- La₂GeS (I4₁/amd): r2SCAN+rVV10 absorption cross section per unit volume of a small sphere in water from 400 to 700 nm 17 μm²/μm³, absorption cross section per unit volume of a small sphere in water from 700 to 1350 nm 8.2 μm²/μm³